{"formula": "Cu₃Ag₃Sn₂Sb₂", "sg": "Pm", "xc": "PET-OMat-S (machine-learned potential)", "remark": "doubtful: the cell and its end members may not have kept one structure", "energy of mixing ΔE_mix (reference states: Ag₃SnSb and Cu₃SnSb, both in space group P21/m) [meV/atom]": 21.04}